| formula | space group | case | theory | volume per atom [A^3/atom] |
|---|---|---|---|---|
| tetragonal Ti₃C₂N | I4/mmm, #139 | - | SevenNet-l3i5 (machine-learned potential) | 10.1 |
| hexagonal PbZnCa | P6₃mc, #186 | external pressure of 0.5 GPa | SevenNet-l3i5 (machine-learned potential) | 25.5 |